DFT results

We ran r²SCAN on trigonal Pt$_2$ZnAl$_2$ (No. 164) and found that its colour CIELAB (L*) is 74, its colour CIELAB (a*) is -1, its colour CIELAB (b*) is -4 and its colour CIELAB (C*) is 4.